DFT results

Formula & Case & Functional & Remark & Transition level below conduction band (0/-1) [eV] & Transition level below conduction band (-1/-2) [eV] & Transition level above valence band (0/-2) [eV] & Transition level above valence band (0/-1) [eV] & Transition level above valence band (-1/-2) [eV] \\
\hline
interstitial O in a-InGaZnO4 cooled at a rate of 270 K ps⁻¹ & at a site where it rests at charge 0 as a peroxide ion, with O bonded to In at 2.18 Å, In at 2.21 Å, and O bonded to In at 2.11 Å & HSE06 (relaxed in HSE06) & a learned potential made the glass; not checked against measurements, and a related check on crystals missed; one site in one model & 0.33 & 1.49 & 1.76 & 2.35 & 1.18 \\